DFT results

formula, space group, case, method, γ_surf [J/m²]
Nb₃TaLi₄O₁₂(101̄4) surface, "R3, No. 146", -, DFT-r2SCAN, 0.93
Lu₂Mo₃O₁₂ (lutetium molybdate), "P4̄2₁m, No. 113", (101) surface plane, DFT-r2SCAN, 0.55
ordered Hf₀.₂Ti₀.₈N(310) surface, "I4/m, No. 87", -, DFT-r2SCAN, 1.51
PtCu7, Fm-3m, (111) surface, DFT-r2SCAN, 1.61